First-principles data

Sn at the (10-11)[1-210] symmetric tilt grain boundary in hcp Ru, substituting for Ru 2.3 Å from the boundary plane, one solute atom per 0.66 nm² / r2SCAN (remark: this method missed its lab check) / segregation energy from a substitutional site in bulk Ru (negative if bound) -0.22 eV